Within r²SCAN, ordered CoGe0.25Si0.75 (No. 4) (P = 2.5 GPa) is found to have a density of states within about 0.4 eV of the Fermi energy of 0.330 states/eV per atom.